DFT results

Crystal, Case, Method, Remark, Result
gaseous Co(acac)2⁺, "quintet, cation of: bis(acetylacetonato)cobalt", ωB97X-D3(BJ), -, net Hirshfeld charge on the Co atom 0.65 e; Hirshfeld charge on each acetylacetonato ligand 0.17 e; Hirshfeld spin density on Co 3.08; Hirshfeld spin population on each acetylacetonato ligand 0.46
gaseous CoH(CO)⁺, "quartet, cation of: carbonylhydridocobalt", ωB97X-D3(BJ), a ground state's spin is unsure, net Hirshfeld charge on the Co atom 0.72 e; net Hirshfeld charge on the H atom -0.03 e; CO ligand charge (Hirshfeld) 0.31 e; Hirshfeld spin density on Co 2.79; Hirshfeld spin density on H 0.16; carbonyl ligand Hirshfeld spin population 0.05
gaseous CoHCl⁺, "triplet, rearranged, cation of: chlorohydridocobalt", ωB97X-D3(BJ), -, net Hirshfeld charge on the Co atom 0.66 e; net Hirshfeld charge on the H atom 0.19 e; net Hirshfeld charge on the Cl atom 0.14 e; Hirshfeld spin density on Co 1.99; Hirshfeld spin density on H 0.00; Hirshfeld spin density on Cl 0.01
gaseous Co(O)H, name: hydridooxocobalt, ωB97X-D3(BJ), -, net Hirshfeld charge on the Co atom 0.49 e; net Hirshfeld charge on the O atom -0.31 e; net Hirshfeld charge on the H atom -0.18 e; Hirshfeld spin density on Co 3.00; Hirshfeld spin density on O 1.01; Hirshfeld spin density on H -0.01
gaseous Co(CO)3, name: tricarbonylcobalt, ωB97X-D3(BJ), -, net Hirshfeld charge on the Co atom 0.08 e; sum of the C and O Hirshfeld charges in each carbonyl ligand -0.03 e; Hirshfeld spin density on Co 1.19; Hirshfeld spin population ρs of each carbonyl -0.06
gaseous CoS⁻, "quintet, anion of: cobalt monosulfide", ωB97X-D3(BJ), a ground state's spin is unsure, net Hirshfeld charge on the Co atom -0.32 e; net Hirshfeld charge on the S atom -0.68 e; Hirshfeld spin density on Co 3.47; Hirshfeld spin density on S 0.53
gaseous CoOCl2, name: dichlorooxocobalt, ωB97X-D3(BJ), -, net Hirshfeld charge on the Co atom 0.41 e; net Hirshfeld charge on the O atom -0.14 e; q_Hirshfeld per Cl atom -0.14 e; Hirshfeld spin density on Co 1.96; Hirshfeld spin density on O 0.79; unpaired spin population on each chlorine from Hirshfeld analysis 0.13
gaseous Co(OH)⁺, "quartet, cation of: hydroxocobalt", ωB97X-D3(BJ), -, net Hirshfeld charge on the Co atom 1.03 e; Hirshfeld charge on the hydroxyl group -0.03 e; Hirshfeld spin density on Co 2.65; Hirshfeld spin population on the hydroxo ligand 0.36
gaseous CoCl2(C2H4)⁻, "triplet, anion of: dichloro(ethylene)cobalt", ωB97X-D3(BJ), -, net Hirshfeld charge on the Co atom 0.09 e; q_Hirshfeld per Cl atom -0.46 e; stockholder (Hirshfeld) charge on the coordinated ethene -0.17 e; Hirshfeld spin density on Co 2.00; unpaired spin population on each chlorine from Hirshfeld analysis 0.05; Hirshfeld spin population on the ethylene ligand -0.11
gaseous Co(MeCp)(CO)⁻, "doublet, anion of: carbonyl(methylcyclopentadienyl)cobalt", ωB97X-D3(BJ), -, net Hirshfeld charge on the Co atom -0.07 e; Hirshfeld charge on the MeCp ligand -0.50 e; CO ligand charge (Hirshfeld) -0.43 e; Hirshfeld spin density on Co 1.31; Hirshfeld spin population of the methylcyclopentadienyl group 0.03; carbonyl ligand Hirshfeld spin population -0.34
gaseous CoH(chd)⁺, "doublet, rearranged, cation of: (1,3-cyclohexadiene)hydridocobalt", ωB97X-D3(BJ), -, net Hirshfeld charge on the Co atom 0.48 e; Hirshfeld spin density on Co 1.52
gaseous Co(OH), name: hydroxocobalt, ωB97X-D3(BJ), -, net Hirshfeld charge on the Co atom 0.28 e; Hirshfeld charge on the hydroxyl group -0.28 e; Hirshfeld spin density on Co 1.91; Hirshfeld spin population on the hydroxo ligand 0.09